{"formula": "C₂H₁₄N₆O₆P₂Zn", "sg": "Fdd2", "xc": "HSE06", "computed band gap [eV]": 6.70}
{"formula": "NaSn₂Cl₅", "sg": "Pnnm", "xc": "HSE06", "computed band gap [eV]": 3.74}
{"formula": "CoPd₆Au", "sg": "P4/mmm", "xc": "r²SCAN", "computed band gap [eV]": 0.00}
{"formula": "Ca₃PbH₂", "sg": "Cmcm", "xc": "HSE06", "computed band gap [eV]": 0.51}
{"formula": "BaAu₂Al", "sg": "P6₃/mmc", "xc": "r²SCAN", "computed band gap [eV]": 0.00}
{"formula": "BaAu₂SnSe₄", "sg": "I222", "xc": "HSE06", "computed band gap [eV]": 1.23}
{"formula": "PdP₂S₆", "sg": "C2", "xc": "HSE06", "computed band gap [eV]": 1.28}
{"formula": "Cd₂PtO₄", "sg": "Pbam", "xc": "r²SCAN", "computed band gap [eV]": 1.01}
{"formula": "Tl₃Mg₂NpSe₆", "sg": "C2/m", "xc": "r2SCAN+rVV10", "computed band gap [eV]": 0.44}
{"formula": "MgTiIn", "sg": "Pmmn", "xc": "r²SCAN", "computed band gap [eV]": 0.00}
{"formula": "Cu₆CoGeS₈", "sg": "F4̄3m", "xc": "r²SCAN", "computed band gap [eV]": 0.00}
{"formula": "SrMgIn", "sg": "P6̄2m", "xc": "r²SCAN", "computed band gap [eV]": 0.00}